Computed values

* Sn at the Σ5 (310)[001] symmetric tilt grain boundary in bcc Mo, one solute atom per 0.78 nm²: RPBE (remark: the same calculation in r2SCAN missed its lab check) solute segregation energy to the lowest-energy site from a substitutional site in bulk Mo (negative if bound) -0.67 eV